Calculated properties

compound & space group & case & functional & mean outward shift of the defect site's first shell of neighbours [Å] & largest shift of a host atom [Å] \\
\hline
FeCo7 & #225 & neutral Fe antisite on the Co site (Fe_Co) (next to 12 Co), supercell of 32 atoms & r2SCAN & 0.017 & 0.017 \\